Task: estimate the r2SCAN+rVV10 result for V$_{3}$C (space group Pnma, No. 62).
Answer: energy of formation -0.4 eV per atom

Task: estimate the vdW-DF3-opt1 result for Ta$_{2}$Nb$_{2}$Pt$_{5}$ (space group Immm, No. 71) (remark: doubtful: it includes the strain energy of another functional's geometry).
Answer: energy of formation -0.5 eV per atom

Task: estimate the rVV10 result for a sheet of GeO (space group Pmn21) (1 layer).
Answer: energy of formation -1.2 eV per atom

Task: estimate the r2SCAN meta-GGA result for Fe$_{5}$Pt (space group R-3m, No. 166) (remark: not the ground state).
Answer: energy of formation 0.4 eV per atom

Q: What does HSE06 hybrid DFT give for Ta$_{2}$WMn (space group P4/mmm, No. 123) (remark: doubtful: it includes the strain energy of another functional's geometry)?
A: The energy of formation is 0.2 eV per atom.

Task: estimate the rev-vdW-DF2 result for BiSb$_{3}$S$_{8}$ (space group Cm, No. 8).
Answer: energy of formation -0.4 eV per atom

Task: estimate the DFT (PBEsol) result for SrMo$_{4}$W$_{2}$S$_{8}$ (space group P-1, No. 2).
Answer: energy of formation -0.9 eV per atom

Q: What does MS0 give for Cs2NiH4 (space group I4/mmm) (remark: doubtful: it includes the strain energy of another functional's geometry)?
A: The energy of formation is -0.3 eV per atom.